DFT results

Calculations on RuPt2Al4 in R-3m with hybrid DFT (HSE06) yield a bulk elastic modulus of 181 GPa.

With PET-OMat-S+D3(BJ) (machine-learned potential), we obtain for Sc2InYN4 in R-3m a bulk elastic modulus of 181 GPa.

With PET-OMAD-S (machine-learned potential), we obtain for NbMo in Imma a bulk elastic modulus of 201 GPa.

Calculations on Ga2TaNbO8 in Cm with SevenNet-0+D3(BJ) (machine-learned potential) yield a bulk elastic modulus of 170 GPa.

With DFT (PBEsol), we obtain for MgBeSe2 in Cm a bulk elastic modulus of 61 GPa.

Calculations on SnZn4Se5 in I-4 with DFT (PBEsol) yield a bulk elastic modulus of 56 GPa.

Calculations on NaTlCdS2 in C2/m with DFT (PBEsol) yield a bulk elastic modulus of 29 GPa.

Calculations on Sr4Mn4Sn3Ge in I4mm with DFT (r2SCAN) (remark: not the ground state; doubtful) yield a bulk elastic modulus of 42 GPa.

With HSE12, we obtain for CuAgZnIn in F-43m a bulk elastic modulus of 89 GPa.

With DFT (PBEsol), we obtain for CdHg2ZnTeS3 in Amm2 a bulk elastic modulus of 58 GPa.

With hybrid DFT (HSE06), we obtain for Au4Ag2ZnCd in I4/mmm a bulk elastic modulus of 112 GPa.

With PET-OMat-S (machine-learned potential), we obtain for YRh3Sn2 in P6mm a bulk elastic modulus of 121 GPa.

With Stillinger-Weber (force field), we obtain for Hg4S3Te in Pmn21 a bulk elastic modulus of 61 GPa.

Calculations on Mn in Fm-3m with PET-OMAD-S (machine-learned potential) yield a bulk elastic modulus of 277 GPa. Experiment gives Mn (I-43m) a bulk modulus of 123.56 GPa (298 K).

Calculations on RbLaTl2Br6 in R3 with MACE-MPA-0 (machine-learned potential) yield a bulk elastic modulus of 10 GPa.

With DFT (PBEsol), we obtain for TiNb2V in F-43m a bulk elastic modulus of 164 GPa.